When the reaction Ru(chd)(CO)3 → Ru(chd)(CO)2* + CO* (Ru(chd)(CO)3 = tricarbonyl(1,3-cyclohexadiene)ruthenium) on bare Cu(111) (0.88 nm² cell) is calculated with r2SCAN+rVV10, the partial charge of the reacting Cu atom at the transition state from Bader analysis is 0.13 e, the partial charge of the reacting Ru atom at the transition state from Bader analysis is 0.66 e and the partial charge of the reacting C atom at the transition state from Bader analysis is 0.72 e. When the reaction AlMe3 → AlMe2* + Me* (AlMe3 = trimethylaluminium) on Cu2O(100) slab with 5.6 bridge-bonded OH per nm² (native Cu oxide model) (1.43 nm² supercell) is calculated with r2SCAN+rVV10 (remark: the saddle covers only part of the step), the partial charge of the reacting Cu atom at the transition state from Bader analysis is 0.61 e, the partial charge of the reacting O atom at the transition state from Bader analysis is -1.35 e, the partial charge of the reacting Al atom at the transition state from Bader analysis is 2.42 e and the partial charge of the reacting C atom at the transition state from Bader analysis is -0.59 e.